First-principles data

According to r²SCAN+rVV10, AlCl3 adsorbate on an InP(100)-(2×2) slab ending in P dimers that each hold one H atom (molecularly adsorbed at 0.72 per nm²) has a shortest bond from adsorbate Al to surface P of 2.39 Å and a largest change in Al-Cl bond length on adsorption of 0.099 Å.